Simulation summary

Formula & Symmetry & Theory & Calculated band gap E$_{g}$ [eV] & experiment \\
\hline
ZrO$_{2}$ & P4$_{2}$/nmc & HSE06@PBE & 6.06 & band gap 5.8 eV (tetragonal) \\